Crystal  Symmetry  Case  Method  Remark  Result
WTi2VS8  Cmm2  +3.6% biaxial strain in the (001) plane, other dimensions held  LDA  -  density of states within about 0.4 eV of the Fermi level 0.643 states/eV per atom; energy relative to the unstrained cell 35.66 meV/atom; mean in-plane stress, positive in tension 7.978 GPa
Sr3Hf3Al16  C2/m  -3% biaxial strain parallel to (001)  PBE  -  density of states within about 0.4 eV of the Fermi level 0.369 states/eV per atom; mean in-plane stress, positive in tension -4.338 GPa
MgCr4S8  R3m  -  r2SCAN  -  density of states within about 0.4 eV of the Fermi level 0.330 states/eV per atom; spin polarisation near the Fermi level 84.44 %; largest spin moment on one atom 2.991 μB
Al4HfZrC5  R3m  +0.75% uniaxial strain along [11-20]  PBE  -  density of states within about 0.4 eV of the Fermi level 0.156 states/eV per atom; energy relative to the unstrained cell 0.668 meV/atom; uniaxial stress, positive in tension 2.447 GPa
HfTi6N7  I4/mmm  -  LDA  -  density of states within about 0.4 eV of the Fermi level 0.397 states/eV per atom
TiMoS2Se2  P3m1  +0.5% uniaxial strain parallel to [11-20]  PBE+D3(BJ)  doubtful: the average over energy may be far from the value at the Fermi level itself, and can even change the other way  density of states within about 0.4 eV of the Fermi level 0.289 states/eV per atom
HfMo2N3  C2/m  -  r2SCAN+rVV10  -  density of states within about 0.4 eV of the Fermi level 0.341 states/eV per atom
InB2As3  P-6m2  at 2 gigapascals  PBE+D3(BJ)  -  density of states within about 0.4 eV of the Fermi level 0.292 states/eV per atom
La2FeAl8  P4/mmm  -  PBE  -  density of states within about 0.4 eV of the Fermi level 0.465 states/eV per atom
Mg2VO4  Fd-3m  no spin  PBEsol+U  doubtful: the average over energy may be far from the value at the Fermi level itself, and can even change the other way  density of states within about 0.4 eV of the Fermi level 0.726 states/eV per atom
VAsCl  Amm2  -4.5% biaxial strain parallel to (100)  PBE+D3(BJ)  -  density of states within about 0.4 eV of the Fermi level 0.596 states/eV per atom; spin polarisation near the Fermi level 2.81 %; energy relative to the unstrained cell 39.05 meV/atom; mean in-plane stress, positive in tension -9.021 GPa
Ta2W3MoN6  P3m1  +1% biaxial strain in the (11-20) plane  PBE  -  density of states within about 0.4 eV of the Fermi level 0.638 states/eV per atom; energy relative to the unstrained cell 2.802 meV/atom; mean in-plane stress, positive in tension 3.789 GPa
Ba2FeNbO6  P4/mmm  no spin  PBE  doubtful  density of states within about 0.4 eV of the Fermi level 0.560 states/eV per atom; energy relative to the ferromagnetic start 989.7 meV per Fe atom
CoPtSi2  Pm  -  LDA  -  density of states within about 0.4 eV of the Fermi level 0.261 states/eV per atom
NbAl5  P6322  -  rSCAN  doubtful  density of states within about 0.4 eV of the Fermi level 0.462 states/eV per atom
NbTi3O8  Pmm2  +4.5% biaxial strain parallel to (100)  LDA  -  density of states within about 0.4 eV of the Fermi level 0.520 states/eV per atom
PbSiGe2  F-43m  -  r2SCAN  -  density of states within about 0.4 eV of the Fermi level 0.139 states/eV per atom
TaV4WC6  P-6  -  PBEsol  -  density of states within about 0.4 eV of the Fermi level 0.841 states/eV per atom
MgNiFe4O8  R3m  -0.8% biaxial strain parallel to (0001)  BLYP  not the ground state  density of states within about 0.4 eV of the Fermi level 0.885 states/eV per atom; spin polarisation near the Fermi level -3.28 %; largest spin moment on one atom 3.793 μB
gamma-Ni  -  alternating spin-up and spin-down (111) planes  PBE  doubtful: the average over energy may be far from the value at the Fermi level itself, and can even change the other way  density of states within about 0.4 eV of the Fermi level 2.113 states/eV per atom
InAl5N5As  P3m1  -  LDA  -  density of states within about 0.4 eV of the Fermi level 0.122 states/eV per atom
Nb6CN2  P-31m  P-31m site ordering, fraction of unlike pairs = 33%  LAK  -  density of states within about 0.4 eV of the Fermi level 0.333 states/eV per atom
SnCdSSe  Pmc21  at the lattice parameters of SnGeSSe  LDA  -  density of states within about 0.4 eV of the Fermi level 0.197 states/eV per atom
MoV3O8  Cm  at 9 gigapascals  r2SCAN  -  density of states within about 0.4 eV of the Fermi level 0.361 states/eV per atom